{"formula": "AlH(CH3) adsorbed on Al-terminated θ-CuAl2(001) precovered with 2.2 Me-amd per nm²", "case": "1.83 nm² cell, Me-amd: N,N'-dimethylacetamidinate", "xc": "rev-vdW-DF2", "remark": "the layer has a lower arrangement that the search missed", "minimum Al(ads)-Al(surf) bond distance [angstrom]": 2.59, "minimum adsorbate–surface H–Al distance [angstrom]": 1.76, "internal Al-C bond length of the adsorbate [angstrom]": 2.00, "internal C-H bond length of the adsorbate [angstrom]": 1.10, "internal Al-H bond length of the adsorbate [angstrom]": 1.76}
{"formula": "Al(iPr-amd)(C2H5) adsorbed on Al-terminated NiAl(100)", "case": "iPr-amd: N,N'-diisopropylacetamidinate", "xc": "rev-vdW-DF2", "minimum Al(ads)-Al(surf) bond distance [angstrom]": 2.51, "minimum adsorbate–surface C–Al distance [angstrom]": 2.07, "minimum adsorbate–surface N–Al distance [angstrom]": 2.01, "largest Al-C bond length inside the adsorbate [angstrom]": 2.52, "maximum C–C bond distance in the adsorbate [angstrom]": 1.54, "internal Al-N bond length of the adsorbate [angstrom]": 1.99}